Simulation summary

Crystal  Symmetry  System  Theory  Remark  Result
Ti5TaIr2  P-4m2  neutral Ti vacancy (site 2 of 2), 32-atom cell  DFT (r2SCAN)  -  avg. 1NN radial relaxation around the defect (+ outward, − inward) -0.017 angstrom; largest host-atom relaxation distance 0.390 angstrom
Sc₂CrH₆(111) surface  Fm3̄m  15.0 Å thick film  DFT (LDA)  doubtful: it includes the strain energy of another functional's geometry  surface energy σ 1.2 J m⁻²